According to r2SCAN meta-GGA, the magnesium mercury sulfide Mg3HgS4 [P-43m, #215] has a lattice constant a of 5.719 Å, a density of 3.567 g/cm³ and a mean distance to the nearest neighbour of 2.462 Å. At the DFT (PBEsol) level, MgCa [Pm-3m] shows a volume of 30.3 Å³/atom. According to OFR2, NiNbGe2 [P4/nmm] (spins ferromagnetic) has a magnetic moment of 0.11 μB/atom. According to SevenNet-0+D3(BJ) (machine-learned potential), PdO2F2 [P-1, #2] has a lowest optical phonon at the zone centre (negative if imaginary) of 62.89 cm⁻¹. According to DFT (PBEsol), GaYI2Cl2 [P-1, #2] (under biaxial strain of -1% in the (001) plane) has a computed band gap of 1.59 eV. At the DFT (PBEsol) level, MgTiAu4 [Cmmm] shows a lowest optical phonon at the zone centre (negative if imaginary) of 28.32 cm⁻¹. At the PET-OMat-S (machine-learned potential) level, Rb2CuAgHfTe4 [C222] (at 3 GPa) shows a volume of 30.7 Å³/atom. At the WC level, the zirconium cobalt silicide ZrCo6Si6 [P6/mmm, #191] (sheared by +3.38% between the [1-100] and [0001] axes) shows a density of states within about 0.4 eV of the Fermi level of 0.637 states/eV per atom. According to DFT (PBEsol), LaGeBi2 [P4/mmm] (remark: doubtful) has a density of states within about 0.2 eV of the Fermi level of 0.650 states/eV per atom and a mean Fermi velocity of 6.483 10⁵ m/s. According to r2SCAN meta-GGA, In3Al2BP6 [P3m1] (at 1.5 GPa) has a volume of 21.2 Å³/atom. At the DFT (PBEsol) level, Al6AuCuLa6Si4 [P-62m, #189] (under biaxial strain of +4.5% in the (0001) plane) shows a density of states within about 0.4 eV of the Fermi level of 0.507 states/eV per atom, an energy relative to the unstrained cell of 30.85 meV/atom and a mean in-plane stress, positive in tension of 4.655 GPa. According to r2SCAN meta-GGA, C16H28CuN2O2 [C2/c] (remark: doubtful) has a hole mass (harmonic mean over directions) of 6.005 m_e. At the DFT (PBEsol) level, AgNi2IO6 [R3] (remark: not the ground state; without LO-TO splitting) shows a highest zone-center phonon of 564 cm-1. At the mBJ level, CaPb2B6O12 [R-3, #148] shows an onset of strong absorption (10 per μm) of 6.306 eV, a reflectance at 589 nm of 6.027 %, a refractive index at 589 nm of 1.651, an extinction coefficient at 589 nm of 0.000, a refractive index at 193 nm of 2.400 and an extinction coefficient at 193 nm of 0.372. According to rev-vdW-DF2, AlGa3Se2S2 [P3m1, #156] has a lowest optical phonon at the zone centre (negative if imaginary) of 24.16 cm⁻¹. At the DFT (PBEsol) level, VMnNi2 [I4/mmm] (remark: doubtful) shows an elastic constant C12 of 191.9 GPa, an elastic constant C13 of 151.3 GPa, an elastic constant C33 of 372.1 GPa, an elastic constant C44 of 157.4 GPa, a largest spin moment on one atom of 2.037 μB and a Poisson's ratio (Hill average) of 0.274. At the GW (G₀W₀@r2SCAN) level, AlSiTe3 [C2/m, #12] (with the lattice vectors of InSiTe3) shows a computed smallest direct gap of 2.026 eV. According to SevenNet-0 (machine-learned potential), Mg2In3 intermetallic [R-3m, #166] has an elastic constant C44 of 6.85 GPa, a Poisson's ratio (Hill average) of 0.431, a longitudinal speed of sound in a polycrystal of 2.971 km/s, a transverse speed of sound in a polycrystal of 1.036 km/s and an elastic Debye temperature of 120.1 K. According to vdW-DF-cx, Pt7Ge2Si2 [P3m1] has a density of states within about 0.4 eV of the Fermi level of 0.357 states/eV per atom. At the DFT (PBEsol) level, ScZr2Au3Al3 intermetallic [Amm2, #38] (under biaxial strain of +2% in the (001) plane) shows a computed band gap of 0.00 eV. At the DFT (PBEsol) level, CoNi5 intermetallic [P-62m, #189] ((0001) in-plane biaxial strain of +2%, no out-of-plane cell relaxation) shows a mean distance to the nearest neighbour of 2.464 Å, a shortest distance from Ni to its first shell of neighbours of 2.463 Å and a longest distance from Ni to its first shell of neighbours of 2.503 Å. At the HSE06 hybrid DFT level, the titanium silicide Ti3Si [Fm-3m, #225] shows a computed band gap of 0.00 eV. According to PBEsol+SOC, Fe3Al2Ge [P-3m1] (on the lattice of Fe3Al2Si) has a density of states within about 0.2 eV of the Fermi level of 0.902 states/eV per atom, a largest spin moment on one atom of 0.364 μB and a largest orbital moment on one atom, in size of 0.019 μB. According to r2SCAN meta-GGA, MoPd8 intermetallic [I4/mmm, #139] (under biaxial strain of -1.5% in the (001) plane) (remark: doubtful: the average over energy may be far from the value at the Fermi level itself, and can even change the other way) has a density of states within about 0.2 eV of the Fermi level of 0.769 states/eV per atom. At the WC level, Mn2FePtNi2 intermetallic [P3m1, #156] shows a density of states within about 0.2 eV of the Fermi level of 0.972 states/eV per atom, a spin polarisation near the Fermi level of -35.08 % and a largest spin moment on one atom of 3.409 μB. According to MS-B86bl, C3H5AuClN [P21/m, #11] has a computed band gap of 3.95 eV. At the r2SCAN meta-GGA level, Co3Ni3Ge2Si4 [Pm] shows a volume of 11.7 Å³/atom. At the DFT (PBEsol) level, Al3GaP2Sb2 [Amm2, #38] shows a hole mass (harmonic mean over directions) of 0.204 m_e. According to PET-OMat-S (machine-learned potential), the manganese germanide Mn3Ge [Pm-3m, #221] has a volume of 12.2 Å³/atom. At the HSE06+BSE level, YMg2SbO6 [R3, #146] (with the lattice vectors of Mg2YBiO6) shows a binding energy of the lowest direct exciton of 0.947 eV, an energy of the lowest bright exciton of 4.508 eV and a refractive index at 589 nm with excitons of 1.928. According to TM, the platinum nickel silicide PtNi3Si2 [P-6m2, #187] has a density of states within about 0.2 eV of the Fermi level of 0.553 states/eV per atom. At the r2SCAN meta-GGA level, Y4NiGa3 intermetallic [Imm2, #44] shows a density of 5.622 g/cm³, a mean distance to the nearest neighbour of 2.786 Å, a lattice constant a of 3.973 Å, a lattice constant b of 4.308 Å, a lattice constant c of 21.52 Å and a mean distance from the Ni site to its 9 nearest neighbours of 2.909 Å.